Calculated properties

When a slab model of the orthorhombic Pca21 ZrO2 (010) surface (free-standing, 2 cation layers) (polar axis along c, 2 O per surface replaced by 2 F each, per 27 Å² cell) is calculated with r²SCAN+rVV10 (remark: not checked against measurements; it may have no barrier to the lower form; only metastable), the surface stress along the cell's 5.08 Å edge (positive if tensile) is -0.63 N/m, the surface stress perpendicular to the cell's 5.08 Å edge (positive if tensile) is 0.12 N/m and the magnitude of the shear surface stress along the cell's 5.08 Å edge is 0.00 N/m.